Al₄NP₃ (space group Cm, no. 8) was studied in r²SCAN+SOC, where its electron effective mass equals 0.36 m0.